Computed values

## Sc5IrPt4 in P4/mmm, (110) surface, 9.3 Å film
r2SCAN meta-GGA results
work function Φ: 3.76 eV

## tetragonal Sc2TiMnSi2 (0 0 1) in P-4m2, 14.1 Å film
r2SCAN meta-GGA results
remark: doubtful
work function Φ: 2.95 eV

## tetragonal U3Si (1 0 1), 9.7 Å film
DFT (PBEsol) results
work function Φ: 3.63 eV

## Mg6In2N in Fm-3m, (111) surface, 20.4 Å film
optB86b-vdW results
work function Φ: 3.99 eV

## tetragonal Hf4TaN4 (0 0 1) in I4/m, 9.1 Å film
SCAN+rVV10 results
work function Φ: 3.12 eV

## tetragonal Ni5GaSe2 in I4/mmm, freestanding sheet, 2 layers
HISS results
work function Φ: 5.25 eV

## Y2PTe in P63/mmc, (11-20) surface, 4.1 Å film
r2SCAN meta-GGA results
work function Φ: 3.47 eV

## tetragonal Sc5FeZn4 (1 1 0) in P4/mmm, 4.6 Å film
HSE12 results
work function Φ: 3.37 eV

## Zr2Nb2C3 in C2/m, (001) surface, 16.0 Å film
DFT-LDA results
work function Φ: 3.27 eV

## tetragonal Sc5Ir4Ga (1 1 0) in P4/mmm, 9.1 Å film
HSE06 hybrid DFT results
remark: doubtful: the k-mesh, or the interpolation on it, may be too coarse
work function Φ: 4.13 eV

## orthorhombic SrAuIn (0 1 0) in Pnma, 7.1 Å film
DFT-LDA results
work function Φ: 2.86 eV

## Mn2AlSi in I4/mmm, (100) surface, 5.6 Å film
AM05 results
work function Φ: 4.29 eV

## cubic SrRhAs (0 0 1) in P2_13, 9.7 Å film
optB88-vdW results
work function Φ: 3.58 eV

## TiAg2Al, thin (110)-oriented layer, about 8 Å thick, with W for the outermost Ti
HSE06 hybrid DFT results
work function Φ: 4.39 eV

## monoclinic SrZn2Sn2 (1 0 0) in P2_1/m, 14.0 Å film
r2SCAN meta-GGA results
work function Φ: 3.69 eV

## Ge2Te3 in R-3m, (11-20) surface, 10.1 Å film
DFT-LDA results
work function Φ: 5.08 eV

## hexagonal HfIrGe (10-10) in P6_3mc, 11.0 Å film
optB88-vdW results
remark: doubtful: the cells may differ in a second way, such as a distortion that only some of them made, so their differences needn't come from the stated change
work function Φ: 4.61 eV

## trigonal SrMgCu2Zn2 (11-20) in P-3m1, 8.6 Å film
r2SCAN meta-GGA results
work function Φ: 3.54 eV

## rhombohedral ScVO3 (11-20) in R-3, 7.7 Å film
DFT (PBEsol) results
work function Φ: 3.66 eV

## MoNi2Zn, thin (110)-oriented layer, about 7 Å thick, with Cr for the outermost Mo
DFT (PBEsol) results
work function Φ: 4.59 eV

## orthorhombic AuCu3 (1 1 0) in Pmmm, 8.6 Å film
r2SCAN meta-GGA results
work function Φ: 4.91 eV

## Pt2Ni3Al5 in P4/mmm, (101) surface, 8.7 Å film
BEEF-vdW results
work function Φ: 4.46 eV

## rhombohedral Ba2CaBiO6 (11-20) in R-3, 6.1 Å film
HSE06 hybrid DFT results
work function Φ: 6.28 eV

## cubic BaZn (1 1 0) in Pm-3m, 16.9 Å film
vdW-DF3-opt1 results
work function Φ: 2.73 eV